We ran transition-state theory on ωB97M-V//r²SCAN+rVV10 on PH3 adsorbed on dried amorphous SiO2, with strained, exposed Si and 1.4 free OH per nm² (1.45 nm² cell, gas at 10 Pa) (remark: not checked against measurements; one patch of a glass that a learned potential made; the slab has a lower form) and found that its base-10 logarithm of the equilibrium fractional coverage of the intact adsorbate at 250 °C, without reactions is -6.9.